| Formula | Space group | Functional | Result |
|---|---|---|---|
| La₂CeO₅ | C2/c | r2SCAN meta-GGA | ε∞ (r2SCAN) 4.60 |
| ZrCl₂ | P3m1 | r2SCAN+D4 | net magnetic moment μ 0.0 Bohr magnetons per atom |